Simulation summary

compound	space group	case	method	remark	result
MgLaPd	#189	-	r²SCAN	-	density of states within about 0.2 eV of the Fermi energy 0.703 states/eV per atom
C$_{4}$H$_{8}$N$_{10}$O$_{8}$	#2	-3% biaxial strain in the (001) plane	rVV10	doubtful	m$_{e}$* 5.15 m_0